{"formula": "Si(100)-(2×1), with one Cl on each dimer atom", "case": "etch step (*Si)2(*SiCl)SnCl + Cl(g) → Sn-Cl-Si, with the radical bridging the two atoms whose bond has parted (Cl• breaking the Sn-Si back bond, from the Sn side; Sn in place of the reacting Si atom), 1.18 nm² cell", "xc": "HSE06-D3(BJ)//r2SCAN+rVV10", "remark": "this method missed its lab check on barriers; a barrierless path may exist; its electronic state is in doubt; other bonds change too; semilocal DFT tends to lower or remove radicals' barriers; the saddle may be that of another motion; without the halogen atom's spin-orbit coupling", "transition-state energy (relative to the separated reactants) [eV]": -0.17}
{"formula": "amorphous Ta3N5", "case": "reaction Ta-N + H2 → Ta-H + H-N of one molecule with one Ta-N bond, lowest found in a search over such bonds", "xc": "PBE0-D3(BJ) on r2SCAN+rVV10 geometries", "remark": "barely checked against measurements; a learned potential made the glass; probably about 0.2 eV too low, to judge by coupled cluster on molecules; the search is unsure in glasses with a metal; the attacked bond doesn't fully break", "transition-state energy (relative to the free gas and the empty glass) [eV]": 0.55}
{"formula": "α-cristobalite SiO2(101) with a single-silanol surface concentration of 4.9 × 10¹⁴ cm⁻²", "case": "reaction La-O-H* + Zr(NMe2)4 → La-O-Zr(NMe2)3* + HNMe2 (next cycle's ligand exchange; following O-H* + LaCp3 → O-La(C5H5)2* + CpH and then O-La(C5H5)2* + H2O → O-La(C5H5)(OH)* + CpH and then O-La(C5H5)(OH)* + H2O → O-La(OH)2* + CpH; the grafted La is bonded to two O and two OH of the surface), 1.63 nm² supercell", "xc": "HSE06-D3(BJ)//r2SCAN+rVV10", "remark": "r2SCAN+rVV10 missed its lab check on barriers; a barrierless path may exist; a lower path may exist; the starting surface has a lower form", "transition-state energy (relative to the separated reactants) [eV]": -1.71, "reverse barrier (from the adsorbed products) [eV]": 1.21, "overall barrier (largest rise from any state to a later one, desorption included) [eV]": 1.00}
{"formula": "fluorinated monoclinic ZrO2(-111), with 18.0 F per nm²", "case": "ligand transfer F* + TiCl4 → Cl* + TiFCl3, which hands Cl to a top Zr atom (originally bonded to 5 F and 3 O; already with 2 Cl in place of as many F), 1.33 nm² cell", "xc": "RPBE//r2SCAN+rVV10", "remark": "r2SCAN+rVV10 missed its lab check on barriers; a lower path may exist; other bonds change too; the saddle covers only part of the step; the starting surface has a lower form; the surface is metastable, as it has a lower form", "transition-state energy (relative to the separated reactants) [eV]": 1.38}
{"formula": "Si3N4 (amorphous, surface NH2: 4.3 nm⁻², surface NH: 4.3 nm⁻²)", "case": "etch step (*N)2SiF2 + HF(g) + HF(g) → (*N)SiF3 + *NH + HF(g) (HF breaking the Si-N back bond, with a second HF as the proton's relay; once the site has reacted with 1 HF), reacting Si: initial d(Si-F) = 1.59, 1.61 Å, d(Si-N) = 1.73, 1.75 Å, 1.73 Å bond broken, 1.16 nm² supercell", "xc": "r2SCAN+rVV10", "remark": "this method missed its lab check on barriers; a higher saddle may lie on the way; its edge-sharing tetrahedra may be unusually reactive; one patch of a glass that a learned potential made; one site of one small amorphous model; the surface is metastable, as it has a lower form", "transition-state energy (relative to the separated reactants) [eV]": -0.21, "reverse barrier (from the adsorbed products) [eV]": 0.84}
{"formula": "As2Se3 (amorphous)", "case": "reaction As-Se + HF → As-F + H-Se of one molecule with one As-Se bond, scission of a representative 2.4 Å bond, with 3 Se around the attacked arsenic and 2 As subtending 100° at the leaving selenium", "xc": "rev-vdW-DF2 on r2SCAN+rVV10 geometries", "remark": "barely checked against measurements; a learned potential made the glass; probably about 0.2 eV too low, to judge by coupled cluster on molecules; the highest of 2 saddles", "transition-state energy (relative to the free gas and the empty glass) [eV]": 0.95, "activation barrier (from the molecule's lowest state beside the bond) [eV]": 1.28}
{"formula": "amorphous SiOCN with 11 at.% H (Si40O40N18C10H14 model)", "case": "reaction Si-N + CH3OH → Si-OCH3 + H-N of one molecule with one Si-N bond, for a single 1.75 Å bond selected for a low-lying final state, target Si attached to 2 O and 2 N, leaving N 3-fold coordinated by Si at 125° and 126° to the bond", "xc": "r2SCAN+rVV10", "remark": "barely checked against measurements; the glass is a bond-switching model; probably about 0.2 eV too low, to judge by coupled cluster on molecules", "transition-state energy (relative to the free gas and the empty glass) [eV]": 0.80, "activation barrier (from the molecule's lowest state beside the bond) [eV]": 1.60}
{"formula": "hydrogen-free a-SiOC containing 9 at.% carbon (Si42C10O64 cell)", "case": "reaction Si-C + CH3OH → Si-OCH3 + H-C of one molecule with one Si-C bond, at one 2.05 Å Si–C bond selected for a low transition-state energy, attacked Si coordinated by 2 O and 2 C, leaving C by 4 Si at 100°, 101° and 113° to that bond", "xc": "PBE0-D3(BJ) on r2SCAN+rVV10 geometries", "remark": "barely checked against measurements; the glass is a bond-switching model; probably about 0.2 eV too low, to judge by coupled cluster on molecules", "transition-state energy (relative to the free gas and the empty glass) [eV]": 0.30, "activation barrier (from the molecule's lowest state beside the bond) [eV]": 0.81}
{"formula": "a-SiOₓ (x = 1.5, Si44O66 model)", "case": "reaction Si-Si + H2 → Si-H + H-Si of one molecule with one Si-Si bond, one site selected for a low-lying transition state, d(Si–Si) = 2.36 Å, attacked Si with 2 O and 2 Si neighbors, leaving Si with 2 O and 2 Si, ∠ at the latter = 97°, 115° and 117° from this bond", "xc": "r2SCAN+rVV10", "remark": "barely checked against measurements; the glass is a bond-switching model; other bonds change too; probably about 0.2 eV too low, to judge by coupled cluster on molecules; the highest of 2 saddles", "transition-state energy (relative to the free gas and the empty glass) [eV]": 1.76, "activation barrier (from the molecule's lowest state beside the bond) [eV]": 1.43}
{"formula": "a-SiOₓ (x = 1.75, Si40O70 model)", "case": "reaction Si-O + HBr → Si-Br + H-O of one molecule with one Si-O bond, site selected for a low-lying product state, Si–O distance 1.64 Å, first shell of 4 O for the attacked Si and 2 Si for the leaving O, Si–O–Si = 128°", "xc": "PBE0-D3(BJ) on r2SCAN+rVV10 geometries", "remark": "barely checked against measurements; the glass is a bond-switching model; other bonds change too; probably about 0.2 eV too low, to judge by coupled cluster on molecules; a higher saddle may lie on the way", "transition-state energy (relative to the free gas and the empty glass) [eV]": 2.52, "activation barrier (from the molecule's lowest state beside the bond) [eV]": 2.66}
{"formula": "B-doped silica glass with B/Si = 4/15 (simulated as Si30B8O72)", "case": "reaction Si-O + HCl → Si-Cl + H-O of one molecule with one Si-O bond, at one 1.62 Å bond selected for a low transition-state energy, attacked Si coordinated by 4 O, leaving O by 1 B and 1 Si, Si–O–B angle 136°", "xc": "r2SCAN+rVV10", "remark": "barely checked against measurements; the glass is a bond-switching model; probably about 0.2 eV too low, to judge by coupled cluster on molecules", "transition-state energy (relative to the free gas and the empty glass) [eV]": 0.75, "activation barrier (from the molecule's lowest state beside the bond) [eV]": 1.09}
{"formula": "Si4O5N2 (amorphous)", "case": "reaction Si-N + H2 → Si-H + H-N of one molecule with one Si-N bond, one typical site, r(Si–N) = 1.73 Å, CN of attacked Si = 2 O + 2 N, CN of leaving N = 3 Si, θ(Si–N–Si) = 131°, 131° from the reacting bond", "xc": "r2SCAN on r2SCAN+rVV10 geometries", "remark": "barely checked against measurements; a learned potential made the glass; probably about 0.2 eV too low, to judge by coupled cluster on molecules; the attacked bond doesn't fully break; a higher saddle may lie on the way", "transition-state energy (relative to the free gas and the empty glass) [eV]": 2.67, "activation barrier (from the molecule's lowest state beside the bond) [eV]": 2.70}
{"formula": "GeS2 (amorphous)", "case": "reaction Ge-S + H2 → Ge-H + H-S of one molecule with one Ge-S bond, scission of a representative 2.22 Å bond, with 4 S around the attacked germanium and 2 Ge subtending 106° at the leaving sulfur", "xc": "rev-vdW-DF2 on r2SCAN+rVV10 geometries", "remark": "barely checked against measurements; a learned potential made the glass; probably about 0.2 eV too low, to judge by coupled cluster on molecules", "transition-state energy (relative to the free gas and the empty glass) [eV]": 1.93, "activation barrier (from the molecule's lowest state beside the bond) [eV]": 2.01}
{"formula": "Si36O75H6 model of amorphous SiO2 with a 1:6 OH-to-Si ratio", "case": "reaction Si-O + CH3OH → Si-OCH3 + H-O of one molecule with one Si-O bond, scission of a representative 1.62 Å bond, with 4 O around the attacked silicon and 2 Si subtending 128° at the leaving oxygen", "xc": "rev-vdW-DF2 on r2SCAN+rVV10 geometries", "remark": "barely checked against measurements; the glass is a bond-switching model; probably about 0.2 eV too low, to judge by coupled cluster on molecules; the highest of 2 saddles; a higher saddle may lie on the way", "transition-state energy (relative to the free gas and the empty glass) [eV]": 1.61, "activation barrier (from the molecule's lowest state beside the bond) [eV]": 1.56}